First-principles data

Task: estimate the r²SCAN-D4//ωB97X-D3(BJ) result for the gas-phase dissociative electron attachment e⁻ + SiMe2(iBu) → SiMe2 + iBu⁻ (remark: not checked against measurements).
Answer: 0 K thermochemical limit for the reaction 2.75 eV

Task: estimate the r²SCAN-D4//ωB97X-D3(BJ) result for the gas-phase dissociative ionization e⁻ + pyridine → C5H4N (SMILES [c]1ccncc1) + H⁺ + 2 e⁻.
Answer: 0 K thermochemical limit for the reaction 18.13 eV